| Compound | Space group | System | measured | Method | Result |
|---|---|---|---|---|---|
| Ni2GeSi | Pmm2, #25 | - | - | PET-OMat-S (machine-learned potential) | shear modulus (Hill average) 47.69 GPa; Young's modulus (Hill average) 129.5 GPa; Poisson's ratio (Hill average) 0.357; longitudinal speed of sound in a polycrystal 5.426 km/s; transverse speed of sound in a polycrystal 2.556 km/s; elastic Debye temperature 370.0 K |
| BaCaSn2O6 | P4/mmm, #123 | - | - | LDA | shear modulus (Hill average) 91.49 GPa; Young's modulus (Hill average) 232.8 GPa; elastic constant C11 322.5 GPa; elastic constant C12 99.69 GPa; elastic constant C13 89.58 GPa |
| MgCd3Se4 | P3m1 | - | - | revPBE | shear modulus (Hill average) 14.13 GPa; Young's modulus (Hill average) 38.01 GPa; elastic constant C11 61.46 GPa; elastic constant C12 33.83 GPa; elastic constant C13 27.87 GPa |
| NiAg3 | Pm-3m, #221 | lattice parameters set to PtAg3 values | - | GGA-PBEsol | shear modulus (Hill average) 26.31 GPa; Young's modulus (Hill average) 72.05 GPa; elastic constant C11 109.8 GPa; elastic constant C12 82.60 GPa; elastic constant C44 40.84 GPa; largest spin moment on one atom 0.000 μB |
| PbSnS2 | R-3m, #166 | - | - | GGA-PBEsol | shear modulus (Hill average) 33.56 GPa; Young's modulus (Hill average) 84.91 GPa; elastic constant C11 102.3 GPa; elastic constant C12 30.58 GPa; elastic constant C13 47.09 GPa; elastic constant C33 87.63 GPa |
| beta-titanium | - | under 2 GPa | Ti (P63/mmc) at ambient pressure: Young's modulus 106 GPa (tensile); Ti (α hcp, P63/mmc) at ambient pressure: Poisson's ratio 0.32; Ti (β (bcc), Im-3m) at ambient pressure: shear modulus 15.3 GPa (1273 K, average computed from measured single-crystal constants) | EAM (force field) | shear modulus (Hill average) 31.84 GPa; Young's modulus (Hill average) 87.76 GPa; elastic constant C11 127.2 GPa; elastic constant C12 116.7 GPa; elastic constant C44 82.55 GPa; Poisson's ratio (Hill average) 0.378 |
| MgCd2SSe2 | Imm2, #44 | - | - | PET-OMAD-S (machine-learned potential) | shear modulus (Hill average) 14.51 GPa; Young's modulus (Hill average) 39.80 GPa |
| Hg8S5Se3 | P3m1, #156 | - | - | Stillinger-Weber (force field) | shear modulus (Hill average) 21.98 GPa; Young's modulus (Hill average) 58.92 GPa; elastic constant C11 92.84 GPa; elastic constant C12 48.58 GPa; elastic constant C13 43.72 GPa; elastic constant C33 96.81 GPa |